K2PdAs2 (space group Cmcm); r2SCAN+rVV10 shifted to the HSE06 gap; refractive index at 589 nm (along a) 3.48; refractive index at 589 nm (along b) 4.12; refractive index at 589 nm (along c) 4.39
Rb3NpO4 (space group P2/c); HSE06 hybrid DFT; calculated band gap 3.03 eV
C10H16MgO14 (space group P2/m); r2SCAN+rVV10; electron mass (at 8° from the normal to the ab plane) 1.1 m_e; electron mass (at 8° from a) 7.0 m_e
Ba2Pt4Ga3Sn (space group P-4m2); r2SCAN meta-GGA; energy of formation -0.86 eV per atom
Sr2Zn3Ga4Al (space group P-4m2); r2SCAN meta-GGA; states at the Fermi level per eV per atom of its element (Sr 4d) 0.34; states at the Fermi level per eV per atom of its element (Zn 3d) 0.013; states at the Fermi level per eV per atom of its element (Ga 4s) 0.034; states at the Fermi level per eV per atom of its element (Ga 4p) 0.42; states at the Fermi level per eV per atom of its element (Al 3p) 0.14
Tm2CoGe2 (space group C2/m); r2SCAN meta-GGA; elastic constant (C46) 8.0 GPa
C18H48Ge4Si (space group R3); r2SCAN+rVV10; elastic constant (C15) 0.6 GPa
Ag8InGa2 (space group C2/m); r2SCAN meta-GGA; shear modulus 22.2 GPa; Young's modulus 61.7 GPa; Poisson ratio 0.39; density 9.68 g/cm³; hydrostatic bulk modulus 94.3 GPa; universal anisotropy index 2.8